r²SCAN run on Cs3KH4O4 (P1) finished: average nearest-neighbor distance around Cs (CN = 9) = 3.049 Å
r²SCAN run on CsRbAu2Te2Se4 (C2) finished: average nearest-neighbor distance around Cs (CN = 9) = 3.766 Å, average nearest-neighbor distance around Rb (CN = 9) = 3.748 Å
r²SCAN run on CsK3H4O4 (P1) finished: average nearest-neighbor distance around Cs (CN = 9) = 2.922 Å